Calculated properties

| Crystal | Space group | System | Functional | Result | observed |
|---|---|---|---|---|---|
| yttrium aluminum chromium oxide Y7Al24CrO48 | C2 | - | r2SCAN | density 4.10 g/cm³; energy above competing phases 58 meV/atom; cohesive energy 6.57 eV/atom | - |
| Nb2PtTe6 | C2/m | - | r²SCAN+rVV10 | density 7.74 g/cm³; energy above competing phases 38 meV/atom; cohesive energy 4.32 eV/atom; states at Fermi level 0.21 per eV per atom | - |
| Mn4Co8Ga3Si | Pm-3m | - | r2SCAN | density 8.55 g/cm³; energy above competing phases -3 meV/atom; cohesive energy 4.29 eV/atom; states at Fermi level 0.47 per eV per atom | - |
| Sc16ZrGe15O56 | R-3m | - | r2SCAN | density 5.17 g/cm³; energy above competing phases 24 meV/atom; cohesive energy 6.08 eV/atom | - |
| GeSi29N40 | Pm | - | r2SCAN | density 3.28 g/cm³; energy above competing phases 1 meV/atom; cohesive energy 5.97 eV/atom | - |
| Sr4Sn11MoO16 | P1 | - | r2SCAN | density 5.72 g/cm³; cohesive energy 4.68 eV/atom | - |
| PbGe3S4 | Pm | - | r²SCAN+rVV10 | density 5.20 g/cm³; energy above competing phases 55 meV/atom; cohesive energy 3.81 eV/atom | - |
| yttrium iron germanide YFe4Ge2 | Pnnm | no spin | r2SCAN | density 7.94 g/cm³; cohesive energy 4.28 eV/atom; states at Fermi level 1.554 per eV per atom | - |
| Hg2GeSe4 | I-4 | - | r2SCAN | density 6.89 g/cm³; energy above competing phases -9 meV/atom; cohesive energy 2.43 eV/atom | density = 7.231 g/cm³ (low-temperature tetragonal, calculated from lattice parameters, X-ray) |
| manganese aluminum silicide MnAlSi | I4mm | - | r2SCAN | density 5.13 g/cm³; energy above competing phases 30 meV/atom; cohesive energy 4.12 eV/atom | - |
| Sc-Cu-Ga compound Sc2Cu5Ga3 | Cmc21 | - | r2SCAN | density 7.03 g/cm³; energy above competing phases 46 meV/atom; cohesive energy 3.94 eV/atom; states at Fermi level 0.26 per eV per atom | - |
| NiIn8As7S32 | C2 | - | r²SCAN+rVV10 | density 3.52 g/cm³; energy above competing phases 143 meV/atom; cohesive energy 3.31 eV/atom | - |